Task: estimate the DFT-r2SCAN result for a cubic La3AlBr3(110) slab (space group I4132) (remark: on (110), nearest to Al and La).
Answer: barrier to splitting adsorbed H2 in r2SCAN 0.08 eV and transition-state energy for splitting H2 in r2SCAN -0.14 eV

Q: What does DFT-r2SCAN give for a monoclinic Rh2SnTe(100) slab (space group P21) (remark: on (100), next to Rh)?
A: The barrier to splitting adsorbed H2 in r2SCAN is 0.14 eV, the energy of H2's fragments side by side in r2SCAN is -0.14 eV and the transition-state energy for splitting H2 in r2SCAN is -0.13 eV.

Q: What does DFT-r2SCAN give for an orthorhombic Pd6Ge2Bi(011) slab (space group Pnma) (remark: on (011), next to Pd)?
A: The barrier to splitting adsorbed H2 in r2SCAN is 0.46 eV, the barrier to splitting gaseous H2 in r2SCAN is 0.16 eV, the energy of H2's fragments side by side in r2SCAN is -0.24 eV and the transition-state energy for splitting H2 in r2SCAN is 0.16 eV.

Q: What does DFT-r2SCAN give for a trigonal Ag2CrS2F(10-12) slab (space group P-3m1) (remark: on (10−12), nearest to Cr and S)?
A: The barrier to splitting adsorbed H2 in r2SCAN is 1.17 eV, the barrier to splitting gaseous H2 in r2SCAN is 1.08 eV, the energy of H2's fragments side by side in r2SCAN is 0.87 eV and the transition-state energy for splitting H2 in r2SCAN is 1.08 eV.

Q: What does DFT-r2SCAN give for a rhombohedral La4NiBi3S(01-18) slab (space group R3m) (remark: on the Ni side of (01−18), next to Ni)?
A: The barrier to splitting adsorbed H2 in r2SCAN is 0.02 eV and the energy of H2's fragments side by side in r2SCAN is -0.89 eV.

Q: What does DFT-r2SCAN give for an orthorhombic HfSn2(311) slab (space group Fddd) (remark: on (311), next to Hf)?
A: The barrier to splitting adsorbed H2 in r2SCAN is 0.40 eV and the transition-state energy for splitting H2 in r2SCAN is -0.09 eV.

Q: What does DFT-r2SCAN give for a monoclinic NiCu5SnGe(010) slab (space group Pm) (remark: on the NiCu2Sn side of (010), next to Cu and Ni)?
A: The barrier to splitting adsorbed H2 in r2SCAN is 0.05 eV, the transition-state energy for splitting H2 in r2SCAN is -0.18 eV and the energy of H2's fragments side by side in r2SCAN is -0.39 eV.

Task: estimate the DFT-r2SCAN result for an orthorhombic Th8Zn5Ga3Si10(001) slab (space group Amm2) (remark: on the first side of (001), next to Si and Th).
Answer: barrier to splitting adsorbed H2 in r2SCAN 0.39 eV, barrier to splitting gaseous H2 in r2SCAN 0.27 eV, energy of H2's fragments side by side in r2SCAN 0.14 eV and transition-state energy for splitting H2 in r2SCAN 0.27 eV

Task: estimate the DFT-r2SCAN result for an orthorhombic Y2BiO2(102) slab (space group Amm2) (remark: on the O side of (102), next to Bi and Y).
Answer: barrier to splitting adsorbed H2 in r2SCAN 0.75 eV, barrier to splitting gaseous H2 in r2SCAN 0.64 eV, energy of H2's fragments side by side in r2SCAN 0.62 eV and transition-state energy for splitting H2 in r2SCAN 0.64 eV

Task: estimate the DFT-r2SCAN result for a triclinic Sr5LaV2O7N3(101) slab (space group P-1) (remark: on (101), next to O and Sr).
Answer: barrier to splitting adsorbed H2 in r2SCAN 0.17 eV, barrier to splitting gaseous H2 in r2SCAN 0.03 eV, energy of H2's fragments side by side in r2SCAN -1.13 eV and transition-state energy for splitting H2 in r2SCAN 0.03 eV

Task: estimate the DFT-r2SCAN result for a monoclinic Sr3VO4N(100) slab (space group P21/c) (remark: on (100), next to O and Sr).
Answer: barrier to splitting adsorbed H2 in r2SCAN 0.12 eV, transition-state energy for splitting H2 in r2SCAN -0.03 eV and energy of H2's fragments side by side in r2SCAN -0.48 eV

Task: estimate the DFT-r2SCAN result for a rhombohedral Sm2Mg2NiCuBi4(01-18) slab (space group R3m) (remark: on the second side of (01−18), next to Ni).
Answer: barrier to splitting adsorbed H2 in r2SCAN 0.03 eV and transition-state energy for splitting H2 in r2SCAN -0.56 eV

Q: What does DFT-r2SCAN give for a triclinic Hf6TiN8(212) slab (space group P-1) (remark: on (212), next to Hf and N)?
A: The barrier to splitting adsorbed H2 in r2SCAN is 0.48 eV, the barrier to splitting gaseous H2 in r2SCAN is 0.33 eV, the energy of H2's fragments side by side in r2SCAN is -0.26 eV and the transition-state energy for splitting H2 in r2SCAN is 0.33 eV.

Task: estimate the DFT-r2SCAN result for a rhombohedral Ga3AlO6(0001) slab (space group R-3) (remark: on (0001), nearest to Ga and O).
Answer: barrier to splitting adsorbed H2 in r2SCAN 0.77 eV, barrier to splitting gaseous H2 in r2SCAN 0.65 eV and transition-state energy for splitting H2 in r2SCAN 0.65 eV

Q: What does DFT-r2SCAN give for a rhombohedral Y2NiBi2(01-18) slab (space group R3m) (remark: on the second side of (01−18), next to Ni)?
A: The barrier to splitting adsorbed H2 in r2SCAN is 0.00 eV and the transition-state energy for splitting H2 in r2SCAN is -0.79 eV.

Q: What does DFT-r2SCAN give for a rhombohedral RhPdCu2ZnAl3(01-18) slab (space group R3m) (remark: on the second side of (01−18), next to Rh)?
A: The barrier to splitting adsorbed H2 in r2SCAN is 0.02 eV, the transition-state energy for splitting H2 in r2SCAN is -0.29 eV and the energy of H2's fragments side by side in r2SCAN is -0.49 eV.

Q: What does DFT-r2SCAN give for a monoclinic K2MgSnO4(10-1) slab (space group P2/c) (remark: on (10−1), next to K and O)?
A: The barrier to splitting adsorbed H2 in r2SCAN is 0.58 eV, the barrier to splitting gaseous H2 in r2SCAN is 0.48 eV, the energy of H2's fragments side by side in r2SCAN is 0.48 eV and the transition-state energy for splitting H2 in r2SCAN is 0.48 eV.

Task: estimate the DFT-r2SCAN result for the (110) surface of NbGaSi (space group Fdd2) (remark: on (110), next to Nb).
Answer: barrier to splitting adsorbed H2 in r2SCAN 0.25 eV, transition-state energy for splitting H2 in r2SCAN -0.20 eV and energy of H2's fragments side by side in r2SCAN -0.75 eV

Q: What does DFT-r2SCAN give for the (10-14) surface of CaVO2 (space group R-3m) (remark: on (10−14), nearest to V)?
A: The barrier to splitting adsorbed H2 in r2SCAN is 1.23 eV, the barrier to splitting gaseous H2 in r2SCAN is 0.98 eV, the energy of H2's fragments side by side in r2SCAN is -0.05 eV and the transition-state energy for splitting H2 in r2SCAN is 0.98 eV.

Q: What does DFT-r2SCAN give for the (0001) surface of Ti6TaZn3Ga18 (space group R-3) (remark: on (0001), next to Ta)?
A: The barrier to splitting adsorbed H2 in r2SCAN is 0.36 eV and the transition-state energy for splitting H2 in r2SCAN is -0.17 eV.

Task: estimate the DFT-r2SCAN result for a tetragonal MoGaAl(001) slab (space group I41md) (remark: on the Al side of (001), next to Mo).
Answer: barrier to splitting adsorbed H2 in r2SCAN 0.05 eV, energy of H2's fragments side by side in r2SCAN -0.73 eV and transition-state energy for splitting H2 in r2SCAN -0.62 eV